Computed values

crystal  case  theory  remark  Zr 3d BE shift vs. the same atom without the defect [eV]  initial-state component of the Zr 3d CLS vs. the same atom in the defect-free cell [eV]  Zr 3d chemical shift due to final-state effects, relative to the same atom in the defect-free system [eV]
orthorhombic Hf0.5Zr0.5O2(100) on amorphous SiO2  Zr atom (bonded to 6 O at 1.98 to 2.25 Å; 2.5 Å from the defect's centre; 6.5 Å into the orthorhombic Hf0.5Zr0.5O2 from the other interface) at an O vacancy (charge +2; 4.5 Å into the orthorhombic Hf0.5Zr0.5O2 from the interface) in a stack  PBEsol ΔSCF on HSE06 geometries  atoms' shifts narrowly missed their lab check; one small model of the interface; the alloy is an ordered stand-in; includes a wider rearrangement of the stack  0.15  0.12  0.03